DFT results

compound & case & theory & remark & result \\
\hline
gaseous SiMe3Cl & name: chlorotrimethylsilane & CCSD(T)//ωB97X-D3(BJ) & not checked against measurements & vertical ionisation energy (VIE) 10.74 eV; adiabatic IP 9.87 eV \\
gaseous WO2F2 & name: difluorodioxotungsten & PBE0-D3(BJ)//ωB97X-D3(BJ) & not checked against measurements & vertical ionisation energy (VIE) 12.07 eV; adiabatic IP 11.76 eV; vertical first electron affinity 0.56 eV; adiabatic electron affinity (AEA) 1.66 eV; vertical electron detachment energy of the anion 2.77 eV \\